First-principles data

At the rev-vdW-DF2 level, the reaction AlI3* + CuCl* → AlClI3* + Cu* on Al/Cu-terminated η2-CuAl(001) (axes b < c < a) (remark: this method missed its lab check; the barrier may be too low, as DFT didn't follow the whole path) shows an activation barrier from the separately adsorbed reactants of 0.33 eV. At the optB88-vdW//rev-vdW-DF2 level, the reaction MoCp2Cl2* + Si* → MoCp2Cl* + SiCl* on Mo(110) precovered with 11.4 Si per nm² (1.75 nm² cell) (remark: the same calculation in rev-vdW-DF2 missed its lab check on clean surfaces' barriers; the surface itself rearranges) shows an activation barrier from the separately adsorbed reactants of 0.73 eV. At the rev-vdW-DF2 level, the ALD surface step CH$_{3}$OH* + Cl* → CH$_{3}$O* + HCl* on Rh(211) with 5.6 nm⁻² of preadsorbed Cl (1.07 nm² of surface per periodic cell) (remark: this method missed its lab check on clean surfaces' barriers) shows an activation barrier from the separately adsorbed reactants of 1.05 eV and a reverse activation barrier from the separately adsorbed products of 0.16 eV. At the rev-vdW-DF2 level, the reaction Ir(cod)(Cp)* + O* → Ir(cyclo[CCHCHCHCH])(cod)* + OH* on Ir(111) precovered with 7.4 O per nm² (1.61 nm² cell, cod: 1,5-cyclooctadiene) (remark: this method missed its lab check on clean surfaces' barriers; a lower path, on which other bonds change too, may exist) shows an activation barrier from the separately adsorbed reactants of 0.73 eV. At the r²SCAN+rVV10//rev-vdW-DF2 level, the reaction Ru(cod)(CO)3* + O* → Ru(cyclo[CCH2CH2CHCHCH2CH2CH])(CO)3* + OH* on Ru(0001) precovered with 7.5 O per nm² (1.59 nm² cell, cod: 1,5-cyclooctadiene) (remark: the same calculation in rev-vdW-DF2 missed its lab check on clean surfaces' barriers; a ligand is bound by another atom than usual) shows an activation barrier from the separately adsorbed reactants of 1.83 eV. At the optB88-vdW//rev-vdW-DF2 level, CpZrCl3(ads) + AlCl3(ads) → CpZrCl2(ads) + AlCl4(ads) on Al-terminated D0_23 ZrAl3(110) (remark: the same calculation in rev-vdW-DF2 missed its lab check; further bonds break past the saddle) shows an activation barrier from the separately adsorbed reactants of 0.52 eV. At the RPBE//rev-vdW-DF2 level, *NiCl$_{2}$ + *Al → *AlCl + *NiCl on Ni(111) (remark: the saddle is only one stage's, and another may be higher; a lower minimum lies just before the saddle; DFT didn't follow the whole path; the top lies below the separated reactants or products) shows an activation barrier from the separately adsorbed reactants of -0.28 eV. At the RPBE//rev-vdW-DF2 level, the reaction Pt(CH3)2(cod)* + O* → Pt(cyclo[CH2CH2CHCHCH2CHCHCH])(CH3)2* + OH* on Pt(111) (cod: 1,5-cyclooctadiene) shows an activation barrier from the separately adsorbed reactants of 1.05 eV. According to rev-vdW-DF2, the reaction WF6* + H* → WF5* + HF* on Si-terminated tetragonal WSi2(112) precovered with 7.2 H per nm² (1.24 nm² cell) (remark: this method missed its lab check on clean surfaces' barriers; the layer rearranges into a higher form than its reference, and a lower one may exist; only an estimate, as no saddle converged) has an activation barrier from the separately adsorbed reactants of 2.57 eV. According to optB88-vdW//rev-vdW-DF2, the reaction Ta(NH2)Cp2* + H* → Ta(NH2)(Cp)* + CpH* on N-terminated ε-TaN(10-11) (remark: the same calculation in rev-vdW-DF2 missed its lab check; only an estimate, as no saddle converged) has an activation barrier from the separately adsorbed reactants of 1.70 eV.